Task: estimate the r2SCAN on HSE06 geometries result for germanium-site arsenic (As<sub>Ge</sub>) in argutite (germanium dioxide) (charge 0, spin 1/2, about D2h symmetry, nucleus: Ge with 6 O at 1.87 to 1.92 Å, 2.9 Å from the atom with the most spin, mean of 2 alike) (remark: this charge is never the stable one; the sign means little, as η is near 1).
Answer: quadrupole coupling eQVzz/h of ⁷³Ge 16.3 MHz